Calculated properties

crystal; space group; system; lab value; functional; result
Cu3Au-type PtCu3; -; +2.4% uniaxial strain along [001]; unstrained PtCu3 (ordered L1_2, Pm-3m): resistivity = 2.7 μΩ cm (298 K, phonon part only, residual resistivity subtracted); DFT (PBEsol); resistivity ρ at 300 K 3.6 micro-ohm cm
ordered In0.75Al0.25N; R-3m; -; -; LAK; electron effective mass 0.14 m_e
shandite-type Ni3Sn2S2; -; +0.75% biaxial strain in the (0001) plane; -; DFT (PBEsol); (0001) out-of-plane strain -0.478 %
AlRu; P63/mmc; on the lattice of AlCu; -; DFT (PBEsol); "elastic constant C13 160.9 GPa; elastic constant C33 398.2 GPa; elastic constant C44 109.4 GPa; orientationally averaged unscreened plasma frequency 7.618 eV; intraband plasma energy for polarisation parallel to the basal plane 5.391 eV; bare c-axis plasma frequency ω_p,c 10.77 eV"